Cs4FeO3 in P-1
functional: r2SCAN+U+rVV10
single-crystal elastic constant C24: -2.0 GPa
single-crystal elastic constant C25: -1.9 GPa
single-crystal elastic constant C26: -2.3 GPa
single-crystal elastic constant C34: -1.7 GPa
single-crystal elastic constant C35: -0.4 GPa
single-crystal elastic constant C36: -1.4 GPa

Sr<sub>5</sub>BaS<sub>6</sub> in #12
functional: r2SCAN+rVV10
single-crystal elastic constant C44: 42.8 GPa
single-crystal elastic constant C55: 43.0 GPa
single-crystal elastic constant C66: 34.0 GPa
single-crystal elastic constant C15: -12.5 GPa
single-crystal elastic constant C25: 12.4 GPa
single-crystal elastic constant C35: -0.1 GPa